hybrid DFT (HSE06) predicts that NiAs-type AlP (P6_3/mmc, hexagonal) (under biaxial strain of -2.25% in the (11-20) plane, other dimensions fixed) has a density of states within about 0.2 eV of the Fermi level of 0.073 states/eV per atom, an energy relative to the unstrained cell of 14.79 meV/atom and a mean in-plane stress, positive in tension of -6.988 GPa.

hybrid DFT (HSE06) gives TiS2 (R-3m) a theoretical smallest direct gap of 1.157 eV.

DFT (r2SCAN) predicts that GePd3Si2Ti3 (P-6, hexagonal) has a volume of 15.0 Å³/atom.

DFT (PBEsol) gives CrInNi2 (Pm-3m, cubic) a net magnetic moment of 0.63 μB/atom.

MACE-MPA-0 (machine-learned potential) gives BaBiCuS3 (P2_1/m, monoclinic) a volume of 26.0 Å³/atom.

TPSS predicts that C3Hf4Sn (P6_3/mmc, hexagonal) has a volume of 14.9 Å³/atom.

hybrid DFT (HSE06) predicts that HgScAlSe2Te2 (C2) has a theoretical band gap of 1.57 eV.

DFT (PBEsol) predicts that GeHfSe6Zr (P3m1, trigonal) has a density of states within about 0.2 eV of the Fermi level of 0.370 states/eV per atom.

rSCAN gives A15 Fe a density of states within about 0.2 eV of the Fermi level of 0.761 states/eV per atom, a spin polarisation near the Fermi level of -69.71 % and a largest spin moment on one atom of 2.767 μB. When Fe (γ, Fm-3m) is measured, the ordered moment is 0.7 μB (for Fe, neutron diffraction).

DFT (r2SCAN) gives AgAl5Cu2 (Cm, monoclinic) a lattice constant a of 8.996 Å, a lattice constant b of 2.806 Å, a lattice constant c of 9.534 Å, a density of 5.204 g/cm³, a mean distance to the nearest neighbour of 2.623 Å and a β of the conventional cell of 101.3 °.

MGGAC predicts that CGaNb2 MAX phase (P6_3/mmc, hexagonal) (uniaxially strained by +2.4% along [11-20]) has a density of states within about 0.2 eV of the Fermi level of 0.429 states/eV per atom.

PBEsol+SOC gives BaCrS2 (P4/nmm, tetragonal) (parallel magnetic moments) a largest spin moment on one atom of 3.365 μB and a largest orbital moment on one atom, in size of 0.013 μB.

MS0 predicts that Zr2PdMn3Al2 (P3m1) (spins ferromagnetic) has a net magnetic moment of 1.26 μB/atom.

DFT (r2SCAN) predicts that CoCr (R-3m, rhombohedral) has a density of states within about 0.2 eV of the Fermi level of 1.192 states/eV per atom, a mean Fermi velocity of 3.573 10⁵ m/s and an energy relative to the P4/mmm structure of 138.5 meV/atom.

PET-OMat-S (machine-learned potential) predicts that Cr2TiNbN4 (Cm) has a bulk modulus of 229 GPa.

HISS predicts that C3S8 (P-1, triclinic) (under 3 GPa pressure) has a theoretical band gap of 2.17 eV.

PBEsol+DMFT predicts that V5CuFe4 (P4/mmm) has a largest lasting moment of a d shell in the paramagnet of 0.508 μB, a largest instantaneous moment of a d shell of 1.988 μB and a mass enhancement of the quasiparticles of 1.549.

r2SCAN+rVV10 gives Ni2Si (Pnma, orthorhombic) (under biaxial strain of -2.25% in the (100) plane) a density of states within about 0.4 eV of the Fermi level of 0.354 states/eV per atom, an energy relative to the unstrained cell of 11.38 meV/atom and a mean in-plane stress, positive in tension of -7.573 GPa.

r2SCAN+D3(BJ) gives TiBr2I2 (Cmmm) (+1.8% shear strain between [001] and [100]) (remark: doubtful) a mean electron effective mass of 0.59 m_e.

hybrid DFT (HSE06) predicts that a sheet of As5P (remark: doubtful) has an ionization energy of 4.33 eV.

r2SCAN+D3(BJ) predicts that ReS8WZr2 (P3m1, trigonal) has a volume of 20.1 Å³/atom.

DFT (LDA) predicts that B19 IrW (Pmma, orthorhombic) (uniaxially strained by +2.4% along [001]) has a density of states within about 0.2 eV of the Fermi level of 0.676 states/eV per atom.

DFT (PBEsol) predicts that Cl6GaY (R-3, rhombohedral) has an elastic constant C13 of 22.07 GPa, an elastic constant C33 of 62.75 GPa, an elastic constant C44 of 28.36 GPa, a Poisson's ratio (Hill average) of 0.218, a longitudinal speed of sound in a polycrystal of 4.042 km/s and a transverse speed of sound in a polycrystal of 2.428 km/s.

PET-OMAD-S (machine-learned potential) predicts that Cd4MgSTe4 (Cm, monoclinic) has a bulk modulus of 42 GPa.

PBEsol+DMFT predicts that CoIn4Mn3 (P4/mmm, tetragonal) has a largest lasting moment of a d shell in the paramagnet of 3.558 μB and a largest instantaneous moment of a d shell of 3.692 μB.

DFT (PBEsol) gives ErAgSn (P-62m) a net magnetic moment of 0.85 μB/atom.

hybrid DFT (HSE06) predicts that rhombohedral BiFeO3 has a theoretical band gap of 3.21 eV.

HSE12 predicts that BIn4P5 (R3m, rhombohedral) (remark: doubtful) has a theoretical band gap of 0.59 eV.

hybrid DFT (HSE06) gives CdKNaS4Sn (I-4, tetragonal) (+1.5% shear, axes [100] and [001]) a theoretical smallest direct gap of 3.104 eV, a hole mass (harmonic mean over directions) of 0.975 m_e, an energy relative to the unstrained cell of -0.517 meV/atom and a shear stress of 0.223 GPa.

DFT (r2SCAN) predicts that B2In2N5Sc (Cm, monoclinic) (remark: doubtful) has a hole mass (harmonic mean over directions) of 1.242 m_e.

DFT (r2SCAN) predicts that HfN3TiZr (Cm, monoclinic) has a volume of 11.1 Å³/atom.

PET-MAD-S 1.6 (machine-learned potential) predicts that L12 Cu3Pd (Pm-3m, cubic) has a longitudinal speed of sound in a polycrystal of 4.586 km/s, a transverse speed of sound in a polycrystal of 2.337 km/s and an elastic Debye temperature of 337.2 K. Experiment gives Cu3Pd (disordered fcc (A1), Fm-3m) a Debye temperature of 323 K (calorimetric).